Calculated properties

We ran DFT-r2SCAN on a Ga atom (bonded to 4 O; 3.79 Å from the defect) at an O vacancy (charge 0; the missing O was bonded to 1 In, 1 Ga and 1 Zn; nearest metals Zn at 1.7 Å, Ga at 1.7 Å, In at 2.5 Å, Ga at 2.6 Å and In at 2.9 Å) in amorphous form of InGaZnO4 (remark: not checked against measurements; a learned potential made the glass; includes a lasting rearrangement of the glass; with the core hole its sign may differ) and found that its initial-state Ga 1s binding-energy shift (relative to its element's mean in the defect-free film) is -0.14 eV and its initial-state Ga 1s binding-energy shift (relative to the same atom without the defect) is -0.20 eV.